DFT results

| crystal | space group | case | lab value | method | remark | result |
|---|---|---|---|---|---|---|
| (11-20)-oriented SrCu2Ga surface | R-3m, rhombohedral | 4.2 Å film | - | DFT (r2SCAN) | - | electron work function 3.2 eV |
| ordered Sc0.6In0.4N | C2/m, monoclinic | Pb dopant on an In site (Pb_In), 1 in 6 | - | PET-OMat-S (machine-learned potential) | - | substitution energy 2.2 eV |
| Si3CGe2 | Cm, monoclinic | - | - | DFT-LDA | - | average DOS within approximately ±0.4 eV of the Fermi level 0.082 states/eV per atom |
| AuAlTe2 | R3m, rhombohedral | Pb dopant on an Al site (Pb_Al), 1 in 7 | - | DFT (PBEsol) | - | average DOS within approximately ±0.4 eV of the Fermi level 0.156 states/eV per atom |
| diamond (carbon) | - | (1 1 1) surface plane, 10.3 Å film, hydrogen-capped | - | PW91 | - | electron affinity 0.9 eV |
| MgSc2GeO6 | P2_1/c, monoclinic | P dopant on an O site (P_O) (site 1 of 3), 1 in 24 | - | DFT (PBEsol) | - | net magnetic moment of the simulation cell (spin only) 1 μB; largest single-site spin moment (m_max) 0.304 μB |
| CsAg2Cl2Br | P2_1/m, monoclinic | - | - | DFT (PBE) | - | CBM effective mass 0.47 m_e |
| SnPbSTe | R3m, rhombohedral | - | - | MACE-MPA-0 (machine-learned potential) | - | formation energy from the elements -0.4 eV atom⁻¹ |
| (0 1 0)-oriented ordered Ge0.5Si0.5O2 surface | Cc, monoclinic | 8.9 Å film | - | DFT (PBEsol) | - | ionization potential 6.9 eV |
| body-centered cubic ruthenium | - | - | Ru (hexagonal, P63/mmc): band gap = 0 eV (a metal, no gap) | DFT (PBE) | - | theoretical band gap Eg 0.0 eV |
| Sn3S2Se4 | R3 | sheet, 2 layers | - | DFT (PBE) | - | theoretical band gap Eg 0.8 eV |
| (1 0 0)-oriented Ag2Cd surface | Immm, orthorhombic | 9.1 Å film | - | DFT (PBE) | - | mean distance to the closest neighbouring atom 2.895 Å; extent of the slab's atomic coordinates along the surface normal 7.653 Å; separation of the closest pair of atoms 2.860 Å |
| Fe4Pt5Ni7 | Cmm2, orthorhombic | - | - | DFT (PBE) | - | average DOS within approximately ±0.4 eV of the Fermi level 0.933 states/eV per atom; spin polarisation of the electronic states near the Fermi level -48.68 %; largest single-site spin moment (m_max) 3.045 μB |
| LuF3 | P-3m1 | (10-10) surface, 16.5 Å film | - | PET-OMat-S (machine-learned potential) | - | specific surface energy 0.4 J/m2 |
| (11-20)-oriented ordered Sc0.5Al0.5N surface | P3m1, trigonal | 10.0 Å film | - | WC | - | ionization potential 4.3 eV |
| MoSn3O8 | Cmmm, orthorhombic | P dopant on an O site (P_O) (site 1 of 3), 12.5% P | - | DFT (r2SCAN) | - | average DOS within approximately ±0.4 eV of the Fermi level 0.163 states/eV per atom |
| (11-20)-oriented ordered In0.5Ga0.5Te surface | R-3m, rhombohedral | 8.3 Å film | - | DFT (PBE) | - | average DOS within approximately ±0.2 eV of the Fermi level 0.353 states/eV per atom |
| orthorhombic Ag2SO4 | Fddd | - | - | SCAN | - | theoretical lowest direct bandgap 1.801 eV |
| α-PbO2-type GeO2 | Pbcn | (010) surface, 13.5 Å film | - | PBE0@PBE | - | ionization potential 9.5 eV |
| ordered Ge0.375Si0.625 | Cm, monoclinic | - | - | DFT (PBE) | - | cell length a 13.07 Å; b-axis length 3.950 Å; length of lattice vector c 6.823 Å; interaxial angle β in the conventional cell 100.0 ° |
| ZrSe2 (zirconium diselenide) | - | two-dimensional structure | - | MS2 | - | ionization potential 5.8 eV |
| Rb3AuO2 | R-3c | Cd substituting for Au, 1 in 4 | - | DFT (PBE) | doubtful: the moment doesn't fit the electron count, so bands are partly filled on this k-mesh | net magnetic moment of the simulation cell (spin only) 0.585 μB; largest single-site spin moment (m_max) 0.083 μB |
| BaCaF4 | R-3m | (11-20) surface, 6.3 Å film | - | HSE06@PBE | - | electron affinity 0.8 eV |
| BiSbS3 | Cm, monoclinic | two-dimensional structure, 1 layer | - | r2SCAN+rVV10 | - | energy of cleavage 0.2 J/m2 |